Simulation summary

When $\mathrm{Zr_{Sn}}$ in fluorite-type PtSn$_2$ (on 1 of 16 sublattice sites) is calculated with r2SCAN, the density of states within about 0.4 eV of the Fermi energy is 0.337 states/eV per atom.

We ran r2SCAN+rVV10 on $\mathrm{Pd_{Pt}}$ (next to 8 Fe and 4 Pt) in Fe$_5$Pt$_3$ (Cmmm, #65) (on 1 of 12 sublattice sites) and found that its substitution energy E$_{sub}$ is 0.34 eV.

We ran HSE06 on $\mathrm{V_{Ge}}^{0}$ (next to 1 Ge, 2 Si and 1 Sn) in Si$_4$Ge$_3$Sn (Cmm2, #35) (supercell size: 32 atoms, reference: pure elements) (remark: doubtful: it includes the strain energy of another functional's geometry) and found that its energy of formation is 2.87 eV.

We ran r2SCAN on the (10-11) surface of Ta2Mo5 (R-3m) (3.8 Å film) and found that its avg. NN distance r$_{NN}$ is 2.498 Å, its distance between the top and bottom atomic planes of the slab is 2.587 Å and its minimum interatomic distance is 2.395 Å.

When $\mathrm{V_{O}}^{0}$ (next to 1 Ni and 2 Pt) in a sheet of Pt$_3$NiO$_8$ (36 atoms/cell) is calculated with r2SCAN, the conduction band minimum below the vacuum level is 6.72 eV.

When $\mathrm{Al_{i}}^{0}$ in In$_3$Al$_5$P$_8$ (R3m, #160) (48 atoms/cell) is calculated with TM (remark: doubtful), the net magnetic moment of the simulation cell (spin only) is 0.135 μB and the largest local spin magnetic moment μ$_{spin}$ is 0.004 μB.

We ran r2SCAN on $\mathrm{Sc_{Y}}^{0}$ in YScInN$_3$ (Imm2, #44) (supercell size: 30 atoms, reference: pure elements) (remark: doubtful: it includes the strain energy of another functional's geometry) and found that its energy of formation is -0.43 eV.

When CaFeC (P4/nmm, #129) is calculated with r2SCAN, the density of states within about 0.2 eV of the Fermi energy is 0.552 states/eV per atom.

When InGa$_3$Al$_4$Sb$_7$As (P1, #1) is calculated with r2SCAN, the harmonic average of the effective mass of holes over crystal directions is 0.126 m0 and the ΔE$_{mix}$ vs. C2 InGa$_3$Al$_4$As$_8$ and C2 InGa$_3$Al$_4$Sb$_8$ is 9.454 meV atom⁻¹.

We ran MACE-MPA-0 (machine-learned potential) on inverse perovskite Ba$_3$PbO and found that its polycrystalline longitudinal elastic wave velocity v$_l$ is 3.145 km/s, its v$_t$ (polycrystal) is 1.804 km/s and its Θ$_D$ (elastic) is 184.4 K.

When $\mathrm{Ca_{Se}}^{0}$ (next to 3 Ca and 3 La) in Ca$_3$La$_5$Se$_8$ (R$\bar{3}$m, #166) (supercell size: 32 atoms, reference: pure elements) is calculated with PBEsol+D3(BJ) (remark: doubtful: it includes the strain energy of another functional's geometry), the energy of formation is 6.24 eV.

When $\mathrm{V_{O}}^{0}$ (next to 1 Mg, 1 Si and 2 Zn) in MgZn$_3$Si$_2$O$_8$ (Imm2, #44) (28 atoms/cell) is calculated with r2SCAN, the mean outward displacement of first-shell atoms from the defect site is -0.131 Å and the displacement d$_{max}$ of the most displaced host atom is 0.269 Å.

We ran vdW-DF-cx on RuIr (I4$_1$/amd, #141) and found that its density of states within about 0.2 eV of the Fermi energy is 0.937 states/eV per atom and its average Fermi velocity is 6.436 10⁵ m/s.

When CoPd$_5$ (Cmmm, #65) is calculated with PBEsol (remark: without LO-TO splitting), the highest Γ-point phonon frequency is 234 1/cm.

We ran r2SCAN on $\mathrm{Ta_{Mo}}$ in CaMoO$_3$ (Pnma, #62) (on 1 of 8 sublattice sites) and found that its a-axis lattice constant is 5.594 Å, its cell length b is 7.769 Å, its length of lattice vector c is 5.429 Å, its average nearest-neighbor distance at the 6-coordinate dopant site is 1.983 Å and its change in cell volume per atom is 0.537 %.

We ran PBEsol on CaSnO3 (Cmcm) and found that its computed direct band gap is 2.568 eV.